DFT results

Within DFT-r2SCAN, interstitial tantalum (Ta_i) diffusion in orthorhombic IrSi [Pnma] (cell setting with b < a < c) is found to have a QTAIM charge of Ta in the ground-state configuration of 1.68 e, a m_Ta, lowest-energy state of 0 μ_B, a ΔV_rel (ground state) of 25.5 Å³, a shortest Ta-Ir distance in the lowest-energy state of 2.61 angstrom and a shortest Ta-Si distance in the lowest-energy state of 2.65 angstrom.